DFT results

Formula  Symmetry  Method  Result
Au5 Pd6 Zn1  No. 65  DFT-r2SCAN  Pd 4d projected DOS at the Fermi level (states/eV per Pd atom) 0.30; Au 5d projected DOS at the Fermi level (states/eV per Au atom) 0.16; Zn 3d projected DOS at the Fermi level (states/eV per Zn atom) 0.004
Co2 Pt2 Rh3  No. 65  DFT-r2SCAN  Co 3d projected DOS at the Fermi level (states/eV per Co atom) 0.92; Rh 4d projected DOS at the Fermi level (states/eV per Rh atom) 1.12; Pt 5d projected DOS at the Fermi level (states/eV per Pt atom) 0.55
As1 Pd5 Pt1  No. 123  DFT-r2SCAN  Pd 4d projected DOS at the Fermi level (states/eV per Pd atom) 0.43; Pt 5d projected DOS at the Fermi level (states/eV per Pt atom) 0.68; As 4s projected DOS at the Fermi level (states/eV per As atom) 0.083; As 4p projected DOS at the Fermi level (states/eV per As atom) 0.38
Ir1 K1 P1  No. 129  r²SCAN+rVV10  Ir 5d projected DOS at the Fermi level (states/eV per Ir atom) 0.32; P 3p projected DOS at the Fermi level (states/eV per P atom) 0.37